DFT results

| crystal | space group | system | method | result |
|---|---|---|---|---|
| D022 TaAl₃ | I4/mmm | Ti atom occupying an Al lattice site (TiAl) (site 1 of 2), 3.7% Ti | r2SCAN | cell length a 3.855 angstrom; lattice parameter c 8.472 angstrom; mean dopant-site bond length (CN = 12) 2.827 angstrom; relative variation of the volume per atom 0.619 % |
| Ta₇Mo₅ | Cmmm | Hf atom occupying a Ta lattice site (HfTa) (next to 8 Ta), 1 in 14 | r2SCAN | cell length a 6.523 angstrom; unit-cell edge length b 19.48 angstrom; lattice parameter c 3.217 angstrom; mean dopant-site bond length (CN = 8) 2.884 angstrom; relative variation of the volume per atom 0.787 % |
| Sc₃SiC | Pm3̄m | As atom occupying a Si lattice site (AsSi), 1 in 7 | r2SCAN | cell length a 4.418 angstrom; mean dopant-site bond length (CN = 12) 3.151 angstrom; relative variation of the volume per atom -0.005 % |
| In₄Al₄P₃As₅ | Cm | - | r2SCAN | cell length a 13.60 angstrom; unit-cell edge length b 4.100 angstrom; lattice parameter c 14.27 angstrom |